DFT results

r²SCAN+rVV10 predicts that BeInAsTe in R3m (temperature: 300) has a LTC in the direction of easiest heat flow at 300 K from the phonon Boltzmann equation at the r2SCAN level of 22.06 W/(m K), an isotopically pure average lattice thermal conductivity at 300 K (r2SCAN, BTE) of 20.91 W/(m K), a r2SCAN BTE 4ph share of heat-carrying phonon scattering at T = 300 K of 11.1 %, a Λ at κ_cum/κL = 0.5 (r2SCAN phonon BTE, 300 K) of 155.7 nm, a lattice thermal conductivity along the a axis at 300 K from the Boltzmann transport equation with r2SCAN of 22.06 W/(m K) and a lattice contribution to the thermal conductivity along b at 300 K (Boltzmann transport, r2SCAN meta-GGA) of 22.06 W/(m K).
DFT (r2SCAN) predicts that MgZnO2 in Pmc21 has an atomic volume of 11.8 Å3/atom.
DFT (r2SCAN) predicts that Li4CoGa2 in R-3m (no spin) has a ΔEf of -0.15 eV per atom.
DFT (r2SCAN) predicts that AlB2-type BaGa2 has a room-temperature resistivity of 84.5 μΩ·cm.